First-principles data

According to PBEsol, Pd2Co3Pt2Ni [I-4m2] (on the lattice of Fe2Co3Pt2Ni) has an average nearest-neighbour interatomic distance of 2.547 Å and a mean distance d_avg of the 12 nearest atoms from the Pd site of 2.565 Å. At the r²SCAN level, As2CoRu [P21/m] (lattice parameters set to CoRuP2 values) shows an average nearest-neighbour interatomic distance of 2.281 Å and a mean distance between the As site and its first-shell neighbors of 2.410 Å. At the PBEsol level, Ti2O3 [Ia-3] (on the lattice of Mn2O3) shows an average nearest-neighbour interatomic distance of 1.988 Å and a mean distance d_avg of the 6 nearest atoms from the Ti site of 2.026 Å. According to r²SCAN, yttrium oxytelluride (Y2O2Te) [I4/mmm] (ε_biax = +2% in the (110) plane, all other strains zero) has an average nearest-neighbour interatomic distance of 2.501 Å, a shortest center-to-vertex distance in the Y coordination polyhedron of 2.256 Å and a largest Y–ligand distance in the first coordination shell of 2.256 Å. At the r2SCAN+D3(BJ) level, C4H6N4O3Se2 [P-1] (lattice parameters set to C4H6N4O3S2 values) shows an average nearest-neighbour interatomic distance of 1.259 Å and a mean distance between the Se site and its first-shell neighbors of 1.777 Å. According to r²SCAN, Ba2CaSe3 [P-3m1] (on the lattice of Ba2CaS3) has an average nearest-neighbour interatomic distance of 3.060 Å and a mean distance d_avg of the 6 nearest atoms from the Se site of 3.097 Å. According to r²SCAN, ordered Pd4Te0.5S0.5 [P-4] (shear strain of +3% between the [110] and [001] directions) has an average nearest-neighbour interatomic distance of 2.428 Å, a shortest center-to-vertex distance in the Pd coordination polyhedron of 2.380 Å and a largest Pd–ligand distance in the first coordination shell of 2.572 Å. According to r²SCAN, purple plague (AuAl2) [Fm-3m] (+1.5% shear strain between [001] and [110]) has an average nearest-neighbour interatomic distance of 2.595 Å, a shortest center-to-vertex distance in the Au coordination polyhedron of 2.595 Å and a largest Au–ligand distance in the first coordination shell of 2.606 Å. According to r²SCAN, AuCuZn2 [Pmmn] (ε_biax = -2.4% in the (001) plane, all other strains zero) has an average nearest-neighbour interatomic distance of 2.617 Å, a shortest center-to-vertex distance in the Zn coordination polyhedron of 2.610 Å and a largest Zn–ligand distance in the first coordination shell of 2.740 Å. At the HSE06 level, strontium nickelate (SrNiO3) [P63mc] (ε_biax = -2.25% in the (11-20) plane, all other strains zero) shows an average nearest-neighbour interatomic distance of 2.004 Å, a shortest center-to-vertex distance in the O coordination polyhedron of 1.841 Å and a largest O–ligand distance in the first coordination shell of 1.843 Å. At the PBEsol level, a two-dimensional (2D) nanosheet of plutonium trichloride (PuCl3) shows an average nearest-neighbour interatomic distance of 2.752 Å, a thickness between the outermost atoms of 4.074 Å, an a-axis length of 3.846 Å, a length of lattice vector b of 8.443 Å and a mean distance between the Cl site and its first-shell neighbors of 2.857 Å. At the HSE06 level, tetragonal tungsten trioxide [P4/nmm] (shear strain of +1.5% between the [001] and [100] directions) (remark: doubtful: two programs disagree under PBEsol) shows an average nearest-neighbour interatomic distance of 1.816 Å, a shortest center-to-vertex distance in the W coordination polyhedron of 1.740 Å and a largest W–ligand distance in the first coordination shell of 2.215 Å. According to HSE06+D3, SSe7Sn3Ti [P3m1] (ε_biax = +1.5% in the (0001) plane, all other strains zero) has an average nearest-neighbour interatomic distance of 2.654 Å, a shortest center-to-vertex distance in the Se coordination polyhedron of 2.600 Å and a largest Se–ligand distance in the first coordination shell of 2.693 Å. According to PBEsol, nickel germanide (NiGe) [P4/mmm] (lattice parameters set to NiSi values) has an average nearest-neighbour interatomic distance of 2.453 Å and a mean distance d_avg of the 12 nearest atoms from the Ge site of 2.504 Å. According to r²SCAN, Be2Hf [P6/mmm] (+2.25% [11-20] uniaxial strain, lateral dimensions fixed) has an average nearest-neighbour interatomic distance of 2.352 Å, a shortest center-to-vertex distance in the Be coordination polyhedron of 2.180 Å and a largest Be–ligand distance in the first coordination shell of 2.219 Å. According to PBEsol, Fe [Fm-3m] (+1.5% uniaxial strain along [111], other dimensions held) has an average nearest-neighbour interatomic distance of 2.410 Å, a shortest center-to-vertex distance in the Fe coordination polyhedron of 2.410 Å and a largest Fe–ligand distance in the first coordination shell of 2.434 Å. At the r²SCAN level, CoCuNbW [Pmm2] (lattice parameters set to NbWIrCu values) shows an average nearest-neighbour interatomic distance of 2.697 Å and a mean distance d_avg of the 12 nearest atoms from the Co site of 2.747 Å. At the r²SCAN level, Ta3Ti2V3 [Immm] (lattice parameters set to Ti2Ta3Nb3 values) shows an average nearest-neighbour interatomic distance of 2.788 Å and a mean distance d_avg of the 8 nearest atoms from the V site of 2.810 Å. According to r²SCAN, L12 Pd3V (ε_biax = +1% in the (001) plane, all other strains zero) has an average nearest-neighbour interatomic distance of 2.755 Å, a shortest center-to-vertex distance in the V coordination polyhedron of 2.755 Å and a largest V–ligand distance in the first coordination shell of 2.769 Å. At the r2SCAN+rVV10 level, PtSe6TiZr [Cm] (lattice parameters set to HfZrTiSe6 values) shows an average nearest-neighbour interatomic distance of 2.547 Å and a mean distance d_avg of the 6 nearest atoms from the Pt site of 2.548 Å. According to r²SCAN, PbSe2Zn [P4/mmm] (lattice parameters set to PbCdSe2 values) has an average nearest-neighbour interatomic distance of 2.975 Å and a mean distance d_avg of the 6 nearest atoms from the Zn site of 2.975 Å. According to r²SCAN, Cu2Sb2Th [P-3m1] (ε_biax = +2.25% in the (0001) plane, all other strains zero) has an average nearest-neighbour interatomic distance of 2.750 Å, a shortest center-to-vertex distance in the Th coordination polyhedron of 3.239 Å and a largest Th–ligand distance in the first coordination shell of 3.430 Å. At the PBEsol level, Au2NaRb3Sb2 [Pm] (lattice parameters set to K3NaAu2Sb2 values) shows an average nearest-neighbour interatomic distance of 3.035 Å and a mean distance between the Rb site and its first-shell neighbors of 3.760 Å. According to r²SCAN, Co3Ni2PtW2 [Pmm2] (+1.5% [001] uniaxial strain, lateral dimensions fixed) has an average nearest-neighbour interatomic distance of 2.510 Å, a shortest center-to-vertex distance in the Co coordination polyhedron of 2.476 Å and a largest Co–ligand distance in the first coordination shell of 2.836 Å.